Calculated properties

Within G0W0@ωB97X-D3(BJ)//ωB97X-D3(BJ), gaseous CoCl2(NMe3) (name: dichloro(trimethylamine)cobalt) (remark: not checked against measurements) is found to have a binding energy of occupied level 13 (counted from the highest, with levels of like energy grouped) of 12.8 eV, a binding energy of occupied level 14 (counted from the highest, with levels of like energy grouped) of 12.8 eV, a binding energy of occupied level 15 (counted from the highest, with levels of like energy grouped) of 13.4 eV, a binding energy of occupied level 16 (counted from the highest, with levels of like energy grouped) of 14.0 eV, a binding energy of occupied level 17 (counted from the highest, with levels of like energy grouped) of 14.2 eV and a binding energy of occupied level 18 (counted from the highest, with levels of like energy grouped) of 14.2 eV.